[HSE06] low quartz (silicon(IV) oxide), interstitial oxygen complexed with interstitial oxygen (Oᵢ–Oᵢ), charge 0, spin 1, about C1 symmetry, nucleus: O with 2 Si at 1.61 to 1.62 Å, 2.41 Å from the atom with the most spin: l = 1 component of the spin population in the atom's PAW sphere = 0.010 electrons